When interstitial B at the Si-terminated CoSi<sub>2</sub>(111)/Ta-terminated WC-type TaN(0001) coincidence interface (areal solute density 1/0.86 nm⁻², commensurate 7:12 surface cells, θ = 10.9°, ε(TaN) = -2.2%, -2.2%) is calculated with RPBE (remark: the same calculation in r2SCAN missed its lab check; an idealized interface, with no sites tried inside the TaN; the conductor would break within itself first), the Rice-Wang embrittlement energy per solute atom, signed negative for embrittlers and positive for cohesion enhancers, solute ending up on the TaN fracture surface is 0.44 eV.
We ran PBEsol on r²SCAN geometries on Cu at an W site in a-W<sub>2</sub>C (avg. over sites) (remark: not checked against measurements; a learned potential made the glass) and found that its substitutional defect formation energy (bulk Cu and bulk W reservoirs) is 0.77 eV.
When Nb at the coincidence interface of Mo(110) with Ta-terminated WC-type TaN(0001) (one solute atom per 1.05 nm², matched at 15:14 surface cells, rotated by 0.4°, TaN strained by 1.4% and -0.7%) is calculated with r2SCAN (remark: not checked against measurements; an idealized interface, with no sites tried inside the TaN; the host has moments that may be an artifact), the free-surface segregation energy of a substitutional solute in bulk molybdenum, segregated to the TaN fracture surface (negative if bound) is 0.86 eV.
When multilayer MoS<sub>2</sub> with 4 layers in AbA/BcB/CaC/BcB registry (anion positions in capital letters, lowest atomic plane first) is calculated with HSE06 on r²SCAN+rVV10 geometries (remark: not checked against measurements), the projected weight of the lowest-energy conduction band state on layer 1 from the bottom is 100 %, the projected weight of the lowest-energy conduction band state on layer 2 from the bottom is 0.00 %, the projected weight of the lowest-energy conduction band state on layer 3 from the bottom is 0.00 % and the projected weight of the lowest-energy conduction band state on layer 4 from the bottom is 0.00 %.
When gaseous B(OH2) (name: aquaboron) is calculated with B2GP-PLYP-D3(BJ)//ωB97X-D3(BJ) (remark: not checked against measurements; the neutral has a lower form), the VIE is 6.54 eV, the first adiabatic ionization energy is 6.26 eV and the adiabatic EA (anion relaxes to weakly associated fragments) is 5.76 eV.
We ran ωB97M-V//ωB97X-D3(BJ) on removal of one neutral oxygen atom from POCl⁺ in vacuum to leave PCl⁺ (remark: not checked against measurements) and found that its dissociation energy (T = 0 K) is 4.62 eV.
We ran r²SCAN+rVV10 on a free-standing (100) slab of antipolar orthorhombic (Pbca) HfO<sub>2</sub> with 6 cation layers (bare slab, lateral cell dimensions optimized, areas based on the original cut, indices in the 10.0 × 5.2 × 5.0 Å basis) (remark: not checked against measurements) and found that its mean interplanar spacing of cation planes 1 and 2 over both film surfaces, indexed from each surface inwards is 2.241 angstrom, its mean interplanar spacing of cation planes 2 and 3 over both film surfaces, indexed from each surface inwards is 2.689 angstrom and its mean interplanar spacing of cation planes 3 and 4 over both film surfaces, indexed from each surface inwards is 2.290 angstrom.
When the gas-phase dissociation ZnEt(NEtMe)⁺ → Zn(NEtMe) + C2H5⁺ is calculated with ωB97M-V//ωB97X-D3(BJ) (remark: not checked against measurements), the dissociation energy (T = 0 K) is 3.82 eV.